We ran HSE06+D3 on rhombohedral BiCuOI2 (R3m, #160) and found that its formation energy is -0.6 eV per atom.
We ran DFT (PBEsol) on In2(TeO3)3 (P63/m) and found that its density is 3.89 g/cm³ and its energy above competing phases is 78 meV/atom.
When tetragonal PbMo2O8 (I-4, #82) is calculated with r2SCAN+U, the net magnetic moment is 0.0 μB per atom.
We ran r2SCAN meta-GGA on orthorhombic ReRuAlSi2 (Cmcm, #63) and found that its shear modulus is 159 GPa and its Young's modulus is 389 GPa.
We ran PET-MAD on the (0001) surface of Rh2Ir2Cu (P-3m1) and found that its adsorption energy of whole H2O by a learned potential, which relaxed the structures is -0.43 eV.
We ran the study of a defect in HSE06 (with r2SCAN's lattice and size correction) on B on the C site (B_C) in trigonal AlSi3C3N (P3m1, #156) and found that its defect's donor level by HSE06, below the conduction-band bottom is 3.40 eV, its defect's acceptor level by HSE06, above the valence-band top is 0.77 eV and its defect's deepest level by HSE06, from the nearer band edge is 0.77 eV.
When orthorhombic La2Ir2O7 (Pnnm, #58) is calculated with r2SCAN meta-GGA, the volume is 13 Å³ per atom.
When WCr (Pm-3m) is calculated with r2SCAN meta-GGA, the volume is 14 Å³ per atom.
We ran r2SCAN+rVV10 on hexagonal Nb2Se3 (P-62c, #190) and found that its net magnetic moment is 0.0 μB per atom.
When tetragonal Fe5Ga2Si (I4/mmm, #139) is calculated with r2SCAN meta-GGA, the bulk modulus is 155 GPa.
We ran the study of a defect (r2SCAN, against HSE06's band edges) on interstitial Au in SrLaAlTiO6 (R3) and found that its defect's formation energy in mid-gap, under the growth that favours it is 7.53 eV and its mid-gap cost of interstitial Au from its element is 7.53 eV.
We ran r2SCAN meta-GGA on orthorhombic IrIn3 (Pnma, #62) and found that its net magnetic moment is 0.0 μB per atom.